Computed values

Hg2Pb3SSe4 [R3m]; PET-MAD-S 1.6 (machine-learned potential); volume 34.2 Å³/atom
Cd1 Se2 Te4 Zn5 [P3m1, No. 156]; r²SCAN; calculated band gap 0.76 eV